binary-encounter-Bethe (BEB) theory on Hartree-Fock orbitals with an ωB97M-V threshold run on gaseous MgEt(NH2), name: amido(ethyl)magnesium (remark: not checked against measurements) finished: electron-impact ionization rate coefficient (Maxwellian electrons, kT = 2 eV) = 5.4e-16 m³/s, electron-impact ionization rate coefficient (Maxwellian electrons, kT = 3 eV) = 3.5e-15 m³/s, electron-impact ionization rate coefficient (Maxwellian electrons, kT = 5 eV) = 2e-14 m³/s, electron-impact ionization rate coefficient (Maxwellian electrons, kT = 10 eV) = 9e-14 m³/s
GGA-PBEsol run on non-polar orthorhombic (Pbcn) HfO2 with Zr on 25% of the cation sites, with the dopants filling adjacent cation planes in turn, normal to the polar phase's b axis, unstrained Hf24Zr8O64 supercell (remark: not checked against measurements) finished: energy relative to the polar Pca21 phase = 74.1 meV per formula unit